{"compound": "CaPb3Ag4Bi4", "space_group": "Cm", "method": "MACE-MPA-0 (machine-learned potential)", "shear modulus (Hill average) [GPa]": 7.84, "Young's modulus (Hill average) [GPa]": 22.02, "highest zone-centre vibration of the computed cell [cm⁻¹]": 126.2, "energy of mixing from CaAgBi and PbAgBi in the P63mc structure [meV/atom]": 12.38, "Poisson's ratio (Hill average)": 0.403, "longitudinal speed of sound in a polycrystal [km/s]": 2.279}
{"compound": "Ti4TaFe5", "space_group": "P4/mmm", "method": "EAM (force field)", "shear modulus (Hill average) [GPa]": 55.01, "Young's modulus (Hill average) [GPa]": 146.7, "elastic constant C11 [GPa]": 180.2, "elastic constant C12 [GPa]": 130.7, "elastic constant C13 [GPa]": 130.0, "elastic constant C33 [GPa]": 179.3}
{"compound": "cubic PbSn₃Os₄V₄Li₄", "space_group": "P4̄3m", "method": "SOGGA", "shear modulus (Hill average) [GPa]": 55.43, "Young's modulus (Hill average) [GPa]": 150.6, "highest zone-centre vibration of the computed cell [cm⁻¹]": 436.0, "energy of mixing from LiVOsSn and LiVOsPb in the F-43m structure [meV/atom]": 0.237, "Poisson's ratio (Hill average)": 0.359, "longitudinal speed of sound in a polycrystal [km/s]": 4.771}
{"compound": "orthorhombic Al₄RhCoIr", "space_group": "Amm2", "method": "MACE-MPA-0 (machine-learned potential)", "shear modulus (Hill average) [GPa]": 86.53, "Young's modulus (Hill average) [GPa]": 221.5, "highest zone-centre vibration of the computed cell [cm⁻¹]": 359.1, "energy of mixing from IrRh2Al4 and IrCo2Al4 in the Cmmm structure [meV/atom]": 8.500, "Poisson's ratio (Hill average)": 0.280, "longitudinal speed of sound in a polycrystal [km/s]": 6.108}
{"compound": "triclinic Sn₂Ge₂RuP₄", "space_group": "P1", "method": "PET-OMat-S (machine-learned potential)", "shear modulus (Hill average) [GPa]": 52.21, "Young's modulus (Hill average) [GPa]": 130.1, "highest zone-centre vibration of the computed cell [cm⁻¹]": 367.2, "energy of mixing from Ge4RuP4 and Sn4RuP4 in the P1 structure [meV/atom]": 34.94, "Poisson's ratio (Hill average)": 0.246, "longitudinal speed of sound in a polycrystal [km/s]": 5.330}
{"compound": "GaAl2PSb2", "space_group": "Cm", "method": "PET-OMAD-S+D3(BJ) (machine-learned potential)", "shear modulus (Hill average) [GPa]": 31.35, "Young's modulus (Hill average) [GPa]": 80.77, "Poisson's ratio (Hill average)": 0.288, "Vickers hardness (empirical estimate) [GPa]": 4.734, "longitudinal speed of sound in a polycrystal [km/s]": 4.873, "transverse speed of sound in a polycrystal [km/s]": 2.659}
{"compound": "Y2Sc3", "space_group": "I4/mmm", "method": "PET-OMAD-S (machine-learned potential)", "shear modulus (Hill average) [GPa]": 22.88, "Young's modulus (Hill average) [GPa]": 58.41, "elastic constant C11 [GPa]": 79.88, "elastic constant C12 [GPa]": 14.06, "elastic constant C13 [GPa]": 36.09, "elastic constant C33 [GPa]": 59.67}
{"compound": "orthorhombic AuV₅", "space_group": "Cmmm", "method": "MACE-MPA-0 (machine-learned potential)", "shear modulus (Hill average) [GPa]": 61.80, "Young's modulus (Hill average) [GPa]": 164.9, "Poisson's ratio (Hill average)": 0.334, "longitudinal speed of sound in a polycrystal [km/s]": 5.284, "transverse speed of sound in a polycrystal [km/s]": 2.638, "elastic Debye temperature [K]": 364.9}
{"compound": "hexagonal BiZnFr", "space_group": "P6̄m2", "method": "PET-MAD-S 1.6 (machine-learned potential)", "shear modulus (Hill average) [GPa]": 12.68, "Young's modulus (Hill average) [GPa]": 31.79, "elastic constant C11 [GPa]": 49.45, "elastic constant C12 [GPa]": 15.07, "elastic constant C13 [GPa]": 8.80, "elastic constant C33 [GPa]": 34.17}
{"compound": "ZnGeSbP", "space_group": "I212121", "method": "PBEsol", "shear modulus (Hill average) [GPa]": 35.16, "Young's modulus (Hill average) [GPa]": 89.17, "highest zone-centre vibration of the computed cell [cm⁻¹]": 327.9, "energy of mixing from ZnGeP2 and ZnGeSb2 in the I-42d structure [meV/atom]": 61.99, "Poisson's ratio (Hill average)": 0.268, "longitudinal speed of sound in a polycrystal [km/s]": 4.659}
{"compound": "C", "space_group": "Fd-3m", "method": "r2SCAN", "shear modulus (Hill average) [GPa]": 547.5, "Young's modulus (Hill average) [GPa]": 1169, "elastic constant C11 [GPa]": 1108, "elastic constant C12 [GPa]": 121.6, "elastic constant C44 [GPa]": 586.8, "Poisson's ratio (Hill average)": 0.068, "measured": "shear modulus = 533 GPa (diamond, polycrystal, 298 K), Young's modulus = 1141 GPa (diamond, natural diamond), C11 = 1076 GPa (diamond, single crystal, 293 K, ultrasonic), C12 = 125 GPa (cubic, single crystal), C44 = 576 GPa (diamond, 300 K), Poisson's ratio = 0.0704 (cubic, 298 K)"}
{"compound": "monoclinic Au₈Pd₂Y", "space_group": "C2/m", "method": "PET-OMAD-S (machine-learned potential)", "shear modulus (Hill average) [GPa]": 35.80, "Young's modulus (Hill average) [GPa]": 99.70, "Poisson's ratio (Hill average)": 0.393, "longitudinal speed of sound in a polycrystal [km/s]": 3.498, "transverse speed of sound in a polycrystal [km/s]": 1.471, "elastic Debye temperature [K]": 192.1}
{"compound": "hexagonal Al₃MnY₃Si₂", "space_group": "P6̄2m", "method": "PET-OMat-S (machine-learned potential)", "remark": "not the ground state", "shear modulus (Hill average) [GPa]": 64.52, "Young's modulus (Hill average) [GPa]": 151.4, "elastic constant C11 [GPa]": 147.4, "elastic constant C12 [GPa]": 30.63, "elastic constant C13 [GPa]": 50.58, "elastic constant C33 [GPa]": 137.8}
{"compound": "triclinic AlGaMgSe₃Te", "space_group": "P1", "method": "PBEsol", "shear modulus (Hill average) [GPa]": 17.70, "Young's modulus (Hill average) [GPa]": 45.25, "Poisson's ratio (Hill average)": 0.278, "longitudinal speed of sound in a polycrystal [km/s]": 3.652, "transverse speed of sound in a polycrystal [km/s]": 2.024, "elastic Debye temperature [K]": 224.7}
{"compound": "cubic Ir₃CoTi₄As₄", "space_group": "P4̄3m", "method": "SevenNet-l3i5+D3(BJ) (machine-learned potential)", "shear modulus (Hill average) [GPa]": 32.05, "Young's modulus (Hill average) [GPa]": 89.93, "highest zone-centre vibration of the computed cell [cm⁻¹]": 308.5, "energy of mixing from TiIrAs and TiCoAs in the F-43m structure [meV/atom]": 11.12, "Poisson's ratio (Hill average)": 0.403, "longitudinal speed of sound in a polycrystal [km/s]": 4.596}
{"compound": "RbBr", "space_group": "R3m", "method": "HSE06", "shear modulus (Hill average) [GPa]": 6.09, "Young's modulus (Hill average) [GPa]": 15.69, "elastic constant C11 [GPa]": 18.48, "elastic constant C12 [GPa]": 8.69, "elastic constant C13 [GPa]": 8.08, "elastic constant C33 [GPa]": 25.35, "measured": "RbBr (Fm-3m): Young's modulus = 17 GPa (polycrystal, 298 K); RbBr (rock salt, Fm-3m): shear modulus = 6.35 GPa (single crystal, 300 K, Hill average of measured single-crystal constants, ultrasonic pulse)"}
{"compound": "cubic Au₄K₃Cs", "space_group": "Im3̄m", "method": "PET-OMAD-S+D3(BJ) (machine-learned potential)", "shear modulus (Hill average) [GPa]": 10.97, "Young's modulus (Hill average) [GPa]": 28.42, "highest zone-centre vibration of the computed cell [cm⁻¹]": 137.3, "energy of mixing from CsAu and KAu in the Pm-3m structure [meV/atom]": 17.75, "Poisson's ratio (Hill average)": 0.295, "longitudinal speed of sound in a polycrystal [km/s]": 2.217}
{"compound": "hexagonal MoNb₅C₆", "space_group": "P6̄2m", "method": "SevenNet-l3i5 (machine-learned potential)", "shear modulus (Hill average) [GPa]": 137.8, "Young's modulus (Hill average) [GPa]": 351.6, "highest zone-centre vibration of the computed cell [cm⁻¹]": 683.0, "energy of mixing from MoC and NbC in the P-6m2 structure [meV/atom]": 18.14, "Poisson's ratio (Hill average)": 0.276, "longitudinal speed of sound in a polycrystal [km/s]": 7.705}
{"compound": "orthorhombic GaAl₂In₂As₄Sb", "space_group": "Imm2", "method": "PET-OMat-S+D3(BJ) (machine-learned potential)", "shear modulus (Hill average) [GPa]": 30.92, "Young's modulus (Hill average) [GPa]": 79.08, "highest zone-centre vibration of the computed cell [cm⁻¹]": 355.3, "energy of mixing from In2Ga3As4Sb and In2Al3As4Sb in the Imm2 structure [meV/atom]": -5.23, "Poisson's ratio (Hill average)": 0.279, "Vickers hardness (empirical estimate) [GPa]": 4.669}
{"compound": "monoclinic Au₂Pd₇", "space_group": "C2/m", "method": "PET-OMAD-S (machine-learned potential)", "shear modulus (Hill average) [GPa]": 38.83, "Young's modulus (Hill average) [GPa]": 108.5, "highest zone-centre vibration of the computed cell [cm⁻¹]": 196.1, "Poisson's ratio (Hill average)": 0.397, "longitudinal speed of sound in a polycrystal [km/s]": 4.036, "transverse speed of sound in a polycrystal [km/s]": 1.668}
{"compound": "cubic SnTiSr₂O₆", "space_group": "Fm3̄m", "method": "HSE06", "shear modulus (Hill average) [GPa]": 107.2, "Young's modulus (Hill average) [GPa]": 268.1, "Poisson's ratio (Hill average)": 0.250, "longitudinal speed of sound in a polycrystal [km/s]": 7.468, "transverse speed of sound in a polycrystal [km/s]": 4.310, "elastic Debye temperature [K]": 612.3}
{"compound": "monoclinic Bi₂ScSeS₃Cl", "space_group": "Cm", "method": "PET-OMat-S (machine-learned potential)", "remark": "doubtful: it relaxed to a cell whose proportions differ from the given one's by over 8%", "shear modulus (Hill average) [GPa]": 18.17, "Young's modulus (Hill average) [GPa]": 45.29, "highest zone-centre vibration of the computed cell [cm⁻¹]": 293.7, "Poisson's ratio (Hill average)": 0.246, "longitudinal speed of sound in a polycrystal [km/s]": 3.159, "transverse speed of sound in a polycrystal [km/s]": 1.833}
{"compound": "orthorhombic Ti₃WO₈", "space_group": "Immm", "method": "PBEsol", "remark": "doubtful", "shear modulus (Hill average) [GPa]": 103.0, "Young's modulus (Hill average) [GPa]": 269.5, "Poisson's ratio (Hill average)": 0.308, "longitudinal speed of sound in a polycrystal [km/s]": 7.897, "transverse speed of sound in a polycrystal [km/s]": 4.161, "elastic Debye temperature [K]": 630.7}
{"compound": "Pd3AuSn", "space_group": "C2/c", "method": "MACE-MPA-0 (machine-learned potential)", "shear modulus (Hill average) [GPa]": 24.93, "Young's modulus (Hill average) [GPa]": 70.34, "Poisson's ratio (Hill average)": 0.411, "longitudinal speed of sound in a polycrystal [km/s]": 3.629, "transverse speed of sound in a polycrystal [km/s]": 1.413, "elastic Debye temperature [K]": 185.9}